Q: What does HSE06 give for a neutral Mg monovacancy (V_Mg) in ordered Mg0.25Zn0.75Pd [P4/mmm] (pure-element reservoirs, 32-atom supercell) (remark: doubtful: it includes the strain energy of another functional's geometry)?
A: The formation energy is 2.13 eV.